Calculated properties

With WC, we obtain for AgY2 (P4/mmm) (on the lattice of MgY2) a density of states within about 0.2 eV of the Fermi energy of 1.224 states/eV per atom.
Calculations on CrB-type calcium monosilicide (-1% uniaxial strain along [100]) with PBEsol yield a density of states within about 0.2 eV of the Fermi energy of 0.481 states/eV per atom, a ⟨v_F⟩ of 3.779 10⁵ m/s, an intraband plasma frequency ω_p (isotropic average) of 3.091 eV, an orientationally averaged ρλ figure of merit of 23.69 10⁻¹⁶ Ω m², an E(ε) − E(0) of 0.590 meV per atom and an axial stress under uniaxial loading (tensile positive) of -0.828 GPa.
Calculations on YCoIn5 (P4/mmm) with r2SCAN yield a density of states within about 0.2 eV of the Fermi energy of 0.329 states/eV per atom.
Calculations on orthorhombic Y2NiZnSi2 (#25) (at 10 GPa) with AM05 (remark: doubtful: it relaxed to a cell whose proportions differ from the given one's by over 8%) yield a density of states within about 0.2 eV of the Fermi energy of 0.474 states/eV per atom.